According to DFT (LDA), tetragonal hafnium(IV) oxide (at 6 GPa) (remark: without LO-TO splitting) has a highest zone-center phonon of 709 cm⁻¹. Experimentally, HfO2 (monoclinic, P21/c) at ambient pressure has a highest zone-centre phonon of 774 cm⁻¹ (highest Raman-active mode, Raman spectroscopy).
According to DFT (r2SCAN), monoclinic ordered PbGe0.25Sn0.75 (#3) (+2% uniaxial strain along [001], other dimensions held) has a density of states within about 0.2 eV of the Fermi level of 0.162 states/eV per atom, an energy relative to the unstrained cell of 2.092 meV/atom and a uniaxial stress, positive in tension of 1.023 GPa.
At the PET-OMat-S (machine-learned potential) level, tetragonal NbSiP (#129) (on the lattice of NbSiAs) shows an elastic constant C44 of 75.26 GPa, a Poisson's ratio (Hill average) of 0.205, a longitudinal speed of sound in a polycrystal of 6.966 km/s, a transverse speed of sound in a polycrystal of 4.242 km/s and an elastic Debye temperature of 548.7 K.
According to DFT-PBE, cubic Ga2AgAu (#225) (on the lattice of AuScGa2) has a computed band gap of 0.00 eV.